{"formula": "low-density a-InGaZnO4 (ρ = 4.75 g/cm³)", "case": "O atom (bonded to 2 In and 1 Ga; to 1 In, 1 Ga and 1 Zn without the defect; 2.96 Å from the defect) at interstitial H (charge -1; as H on metal; nearest metals Ga at 1.5 Å and In at 3.3 Å)", "xc": "DFT (r2SCAN)", "remark": "not checked against measurements; a learned potential made the glass; usually not the lowest form at this charge; without the cell's charged background, about 0.2 eV higher per unit of positive charge; with the core hole its sign may differ", "initial-state oxygen 1s core-electron binding energy minus its mean value in the film without defects [eV]": -0.42, "change in the atom's initial-state O 1s binding energy on introducing the defect [eV]": -0.42}